DFT results

compound; symmetry; method; remark; result
Be₂SnPbSb₄; I-4, tetragonal; r2SCAN meta-GGA; -; "D_calc 6.000 g/cc; average nearest-neighbour interatomic distance 2.565 Å; lattice parameter a 6.114 Å; lattice constant c 12.30 Å; average bond length from Sn to its 4 closest atoms 2.836 Å; average bond length from Pb to its 4 closest atoms 2.907 Å"
AgGa₃As₂S₂; P-4m2, tetragonal; HSE06 hybrid DFT; -; "D_calc 4.905 g/cc; average nearest-neighbour interatomic distance 2.408 Å; lattice parameter a 3.933 Å; lattice constant c 11.62 Å; mean bond length between the S site and its 4 nearest neighbours 2.460 Å"
YTeI; Pmmn, orthorhombic; HSE06+D3; -; "D_calc 4.850 g/cc; average nearest-neighbour interatomic distance 3.036 Å; lattice parameter a 4.332 Å; unit-cell parameter b 6.091 Å; lattice constant c 8.912 Å; mean bond length between the Te site and its 4 nearest neighbours 3.061 Å"
CaVO₂H; P4/mmm, tetragonal; r2SCAN meta-GGA; "not the ground state; doubtful"; "D_calc 4.054 g/cc; average nearest-neighbour interatomic distance 1.977 Å; lattice parameter a 3.820 Å; lattice constant c 3.482 Å; mean bond length between the Ca site and its 12 nearest neighbours 2.623 Å"